Calculated properties

Compound	Symmetry	Case	Theory	Remark	Formation energy relative to the most stable C site in the extreme Rh-rich limit, where a native defect has zero formation energy [eV]	Formation energy relative to the most stable C site in the extreme Si-rich limit, where a native defect has zero formation energy [eV]	Formation energy relative to the most stable C site, at the midpoint of the chemical potential range [eV]
RhSi	P213	off-center C on Si's site	DFT (r2SCAN)	not checked against measurements	0.00	1.62	0.25